First-principles data

compound & symmetry & case & theory & remark & binding energy to the step (from its best terrace site to its best step site, positive if it gathers at steps) [eV] & change in the step energy per length (on moving the F from the terrace to the step) [meV/Å] & log10 of the ratio of its best step site's occupancy to its best terrace site's (dilute Boltzmann estimate at 25 °C) & log10 of the ratio of its best step site's occupancy to its best terrace site's (dilute Boltzmann estimate at 200 °C) & log10 of the ratio of its best step site's occupancy to its best terrace site's (dilute Boltzmann estimate at 400 °C) \\
\hline
W & Im-3m, No. 229 & atomic fluorine adsorbed on the (110) surface, unreconstructed vicinal (5 4 -1) surface, steps along [1-11], terrace width 11.6 Å, one F atom per 8.2 Å of step length & RPBE on rescaled PBEsol geometries & the same calculation in r2SCAN+rVV10 missed its lab check & 0.78 & -94 & 13.2 & 8.3 & 5.9 \\